Compound	Symmetry	Case	Method	Remark	Result
Ga2AlIn3P3Sb3	P31m	-	PET-MAD-S 1.6 (machine-learned potential)	-	shear modulus (Hill average) 29.91 GPa; Young's modulus (Hill average) 76.25 GPa; elastic constant C11 99.02 GPa; elastic constant C12 40.24 GPa; elastic constant C13 27.03 GPa; elastic constant C33 121.3 GPa
thallium nickel fluoride (TlNiF3)	Pm-3m	on the lattice of TlPdF3	HSE06	-	shear modulus (Hill average) 23.69 GPa; Young's modulus (Hill average) 60.04 GPa; elastic constant C11 63.79 GPa; elastic constant C12 32.49 GPa; elastic constant C44 31.29 GPa; largest spin moment on one atom 1.849 μB
Y3Pd2Ga7 intermetallic	R-3m	-	MACE-MPA-0 (machine-learned potential)	-	shear modulus (Hill average) 41.49 GPa; Young's modulus (Hill average) 106.0 GPa; elastic constant C11 135.1 GPa; elastic constant C12 49.95 GPa; elastic constant C13 49.28 GPa; elastic constant C33 148.5 GPa
Cu5Al7 intermetallic	Amm2	-	EAM (force field)	-	shear modulus (Hill average) 29.33 GPa; Young's modulus (Hill average) 80.07 GPa; Poisson's ratio (Hill average) 0.365; longitudinal speed of sound in a polycrystal 5.411 km/s; transverse speed of sound in a polycrystal 2.494 km/s; elastic Debye temperature 340.2 K
gadolinium tungsten oxide (GdWO4)	Cmmm	-	MACE-MPA-0 (machine-learned potential)	-	shear modulus (Hill average) 63.45 GPa; Young's modulus (Hill average) 167.9 GPa; Poisson's ratio (Hill average) 0.323; longitudinal speed of sound in a polycrystal 5.507 km/s; transverse speed of sound in a polycrystal 2.815 km/s; elastic Debye temperature 389.6 K
CaClI	C2/m	-	r²SCAN+D3(BJ)	-	shear modulus (Hill average) 5.43 GPa; Young's modulus (Hill average) 14.54 GPa; Poisson's ratio (Hill average) 0.339
ScSeCl	Pmmn	-	MACE-MPA-0+D3(BJ) (machine-learned potential)	-	shear modulus (Hill average) 21.35 GPa; Young's modulus (Hill average) 53.72 GPa; Poisson's ratio (Hill average) 0.258
InGa3AsBi3	Amm2	-	PET-OMat-S (machine-learned potential)	-	shear modulus (Hill average) 19.44 GPa; Young's modulus (Hill average) 49.63 GPa; Poisson's ratio (Hill average) 0.277; longitudinal speed of sound in a polycrystal 3.107 km/s; transverse speed of sound in a polycrystal 1.726 km/s; elastic Debye temperature 179.1 K
Ir2PtAl3 intermetallic	Cmmm	-	MACE-MPA-0 (machine-learned potential)	-	shear modulus (Hill average) 85.94 GPa; Young's modulus (Hill average) 231.0 GPa; Poisson's ratio (Hill average) 0.344; longitudinal speed of sound in a polycrystal 5.272 km/s; transverse speed of sound in a polycrystal 2.573 km/s; elastic Debye temperature 356.4 K
Hf4GaGeC2	P-6m2	-	MACE-MPA-0 (machine-learned potential)	-	shear modulus (Hill average) 87.06 GPa; Young's modulus (Hill average) 218.1 GPa; elastic constant C11 267.1 GPa; elastic constant C12 102.9 GPa; elastic constant C13 92.95 GPa; elastic constant C33 218.3 GPa
ZnAl2Se2S2	P-4	-	PET-OMat-S (machine-learned potential)	-	shear modulus (Hill average) 26.68 GPa; Young's modulus (Hill average) 65.84 GPa; elastic constant C11 62.84 GPa; elastic constant C12 28.39 GPa; elastic constant C13 31.12 GPa; elastic constant C33 64.70 GPa
rubidium lanthanum indium telluride (Rb2LaInTe4)	P2/m	-	PBEsol	-	shear modulus (Hill average) 12.40 GPa; Young's modulus (Hill average) 32.28 GPa; Poisson's ratio (Hill average) 0.302; longitudinal speed of sound in a polycrystal 2.907 km/s; transverse speed of sound in a polycrystal 1.550 km/s; elastic Debye temperature 153.9 K
TaRu3	I4/mmm	on the lattice of TaAl3	MACE-MPA-0 (machine-learned potential)	-	shear modulus (Hill average) 76.74 GPa; Young's modulus (Hill average) 205.8 GPa; elastic constant C11 316.4 GPa; elastic constant C12 261.4 GPa; elastic constant C13 147.0 GPa; elastic constant C33 258.6 GPa
calcium lanthanum cobalt arsenide (CaLaCo4As4)	P4/mmm	-	SevenNet-0 (machine-learned potential)	-	shear modulus (Hill average) 19.77 GPa; Young's modulus (Hill average) 55.54 GPa; elastic constant C11 161.8 GPa; elastic constant C12 86.00 GPa; elastic constant C13 87.72 GPa; elastic constant C33 89.75 GPa
NbRu5Al4 intermetallic	P4/mmm	-	PET-OMat-S (machine-learned potential)	-	shear modulus (Hill average) 99.88 GPa; Young's modulus (Hill average) 256.9 GPa; elastic constant C11 318.2 GPa; elastic constant C12 142.8 GPa; elastic constant C13 137.3 GPa; elastic constant C33 328.8 GPa
Zr3AlS	Cmcm	-	PET-OMAD-S (machine-learned potential)	doubtful: it relaxed to a cell whose proportions differ from the given one's by over 8%	shear modulus (Hill average) 48.13 GPa; Young's modulus (Hill average) 125.9 GPa; Poisson's ratio (Hill average) 0.308; longitudinal speed of sound in a polycrystal 5.550 km/s; transverse speed of sound in a polycrystal 2.921 km/s; elastic Debye temperature 360.7 K
MgSnO2	I4mm	-	LDA	-	shear modulus (Hill average) 23.02 GPa; Young's modulus (Hill average) 61.99 GPa; elastic constant C11 113.5 GPa; elastic constant C12 104.0 GPa; elastic constant C13 30.55 GPa
Zr3CO	R-3	-	SevenNet-0 (machine-learned potential)	-	shear modulus (Hill average) 45.04 GPa; Young's modulus (Hill average) 122.9 GPa; elastic constant C11 218.8 GPa; elastic constant C12 119.0 GPa; elastic constant C13 121.5 GPa; elastic constant C33 202.9 GPa
Hg5SSeTe3	R3m	-	Stillinger-Weber (force field)	-	shear modulus (Hill average) 16.13 GPa; Young's modulus (Hill average) 43.50 GPa; elastic constant C11 71.18 GPa; elastic constant C12 37.53 GPa; elastic constant C13 34.61 GPa; elastic constant C33 74.74 GPa
In7P5As2	I-4m2	-	PET-OMAD-S (machine-learned potential)	-	shear modulus (Hill average) 29.66 GPa; Young's modulus (Hill average) 76.75 GPa; elastic constant C11 108.5 GPa; elastic constant C12 28.94 GPa; elastic constant C13 49.34 GPa; elastic constant C33 86.65 GPa
WNi3 intermetallic	P21/m	-	MACE-MPA-0 (machine-learned potential)	-	shear modulus (Hill average) 102.8 GPa; Young's modulus (Hill average) 270.3 GPa; Poisson's ratio (Hill average) 0.314; longitudinal speed of sound in a polycrystal 5.521 km/s; transverse speed of sound in a polycrystal 2.876 km/s; elastic Debye temperature 418.3 K
TaCoNiAl5	Pmm2	on the lattice of TaNbNiAl5	MACE-MPA-0 (machine-learned potential)	-	shear modulus (Hill average) 51.04 GPa; Young's modulus (Hill average) 129.2 GPa; Poisson's ratio (Hill average) 0.265; longitudinal speed of sound in a polycrystal 5.206 km/s; transverse speed of sound in a polycrystal 2.943 km/s; elastic Debye temperature 392.8 K
Ru4Ba2As3P	Amm2	-	SevenNet-l3i5 (machine-learned potential)	-	shear modulus (Hill average) 30.03 GPa; Young's modulus (Hill average) 79.17 GPa; Poisson's ratio (Hill average) 0.318; longitudinal speed of sound in a polycrystal 3.954 km/s; transverse speed of sound in a polycrystal 2.043 km/s; elastic Debye temperature 244.6 K
Sn5Ge3Pb4	P3m1	-	MACE-MPA-0 (machine-learned potential)	-	shear modulus (Hill average) 7.33 GPa; Young's modulus (Hill average) 20.59 GPa; elastic constant C11 45.39 GPa; elastic constant C12 28.96 GPa; elastic constant C13 31.68 GPa; elastic constant C33 48.75 GPa